At the r2SCAN+rVV10 level, BaPdBr5 (space group #15) shows a reflectivity (450 nm) of 11 %, a reflectivity (550 nm) of 33 %, a reflectivity (633 nm) of 31 % and a reflectivity (650 nm) of 31 %.
According to DFT (r2SCAN), Mg2Cu2In (space group C2/m) has a reflectivity (450 nm) of 70 %, a reflectivity (550 nm) of 62 %, a reflectivity (633 nm) of 60 % and a reflectivity (650 nm) of 61 %.
At the DFT (r2SCAN) level, La2Rh4P3 (space group #119) shows a reflectivity (450 nm) of 47 %, a reflectivity (550 nm) of 44 %, a reflectivity (633 nm) of 46 % and a reflectivity (650 nm) of 46 %.
At the DFT (r2SCAN) level, NbPd9Zn2 (space group #123) shows a reflectivity (450 nm) of 59 %, a reflectivity (550 nm) of 68 %, a reflectivity (633 nm) of 66 % and a reflectivity (650 nm) of 66 %.
At the DFT (r2SCAN) level, Y2RuGa6 (space group #164) shows a reflectivity (450 nm) of 55 %, a reflectivity (550 nm) of 54 %, a reflectivity (633 nm) of 54 % and a reflectivity (650 nm) of 54 %.
At the DFT (r2SCAN) level, NbW3 (space group P4/mmm) shows a reflectivity (450 nm) of 53 %, a reflectivity (550 nm) of 55 %, a reflectivity (633 nm) of 59 % and a reflectivity (650 nm) of 60 %.
According to DFT (r2SCAN), La2PtAu3Sn4 (space group #115) has a reflectivity (450 nm) of 50 %, a reflectivity (550 nm) of 54 %, a reflectivity (633 nm) of 55 % and a reflectivity (650 nm) of 56 %.
At the DFT (r2SCAN) level, Ti2Co3Ni3 (space group #47) shows a reflectivity (450 nm) of 62 %, a reflectivity (550 nm) of 68 %, a reflectivity (633 nm) of 67 % and a reflectivity (650 nm) of 66 %.
According to DFT (r2SCAN), Ni4CoFeS8 (space group F-43m) has a reflectivity (450 nm) of 43 %, a reflectivity (550 nm) of 48 %, a reflectivity (633 nm) of 49 % and a reflectivity (650 nm) of 48 %.
According to DFT (r2SCAN), Hf2CN (space group #123) has a reflectivity (450 nm) of 20 %, a reflectivity (550 nm) of 34 %, a reflectivity (633 nm) of 59 % and a reflectivity (650 nm) of 64 %.
At the DFT (r2SCAN) level, YAg2 (space group #139) shows a reflectivity (450 nm) of 54 %, a reflectivity (550 nm) of 52 %, a reflectivity (633 nm) of 49 % and a reflectivity (650 nm) of 49 %.
At the DFT (r2SCAN) level, TaNbWMo3 (space group #11) shows a reflectivity (450 nm) of 58 %, a reflectivity (550 nm) of 57 %, a reflectivity (633 nm) of 60 % and a reflectivity (650 nm) of 61 %.
According to DFT (r2SCAN), Y2ZrCu (space group P4/mmm) has a reflectivity (450 nm) of 55 %, a reflectivity (550 nm) of 56 %, a reflectivity (633 nm) of 59 % and a reflectivity (650 nm) of 59 %.
According to DFT (r2SCAN), CaCoB4 (space group #55) has a reflectivity (450 nm) of 41 %, a reflectivity (550 nm) of 46 %, a reflectivity (633 nm) of 44 % and a reflectivity (650 nm) of 44 %.
According to DFT (r2SCAN), Cu2GeSe3 (space group #157) has a reflectivity (450 nm) of 30 %, a reflectivity (550 nm) of 32 %, a reflectivity (633 nm) of 27 % and a reflectivity (650 nm) of 29 %.
According to DFT (r2SCAN), SrCa2LaAg4 (space group #166) has a reflectivity (450 nm) of 50 %, a reflectivity (550 nm) of 45 %, a reflectivity (633 nm) of 41 % and a reflectivity (650 nm) of 38 %.
According to DFT (r2SCAN), Y5Sn3Ge (space group #193) has a reflectivity (450 nm) of 45 %, a reflectivity (550 nm) of 49 %, a reflectivity (633 nm) of 51 % and a reflectivity (650 nm) of 50 %.
According to DFT (r2SCAN), Pt2RhGa (space group #123) has a reflectivity (450 nm) of 61 %, a reflectivity (550 nm) of 59 %, a reflectivity (633 nm) of 54 % and a reflectivity (650 nm) of 55 %.
At the DFT (r2SCAN) level, HfZr6Nb (space group #38) shows a reflectivity (450 nm) of 55 %, a reflectivity (550 nm) of 59 %, a reflectivity (633 nm) of 62 % and a reflectivity (650 nm) of 63 %.
At the DFT (r2SCAN) level, LaYMg2 (space group #123) shows a reflectivity (450 nm) of 55 %, a reflectivity (550 nm) of 58 %, a reflectivity (633 nm) of 61 % and a reflectivity (650 nm) of 62 %.
At the DFT (r2SCAN) level, Pd7AuP2 (space group #139) shows a reflectivity (450 nm) of 50 %, a reflectivity (550 nm) of 47 %, a reflectivity (633 nm) of 55 % and a reflectivity (650 nm) of 56 %.
At the DFT (r2SCAN) level, SrRhZn (space group #62) shows a reflectivity (450 nm) of 54 %, a reflectivity (550 nm) of 53 %, a reflectivity (633 nm) of 51 % and a reflectivity (650 nm) of 51 %.
According to DFT (r2SCAN), LaSc2Ag2In2 (space group #166) has a reflectivity (450 nm) of 47 %, a reflectivity (550 nm) of 51 %, a reflectivity (633 nm) of 51 % and a reflectivity (650 nm) of 51 %.
According to DFT (r2SCAN), AgInGaBi (space group #216) has a reflectivity (450 nm) of 83 %, a reflectivity (550 nm) of 83 %, a reflectivity (633 nm) of 81 % and a reflectivity (650 nm) of 81 %.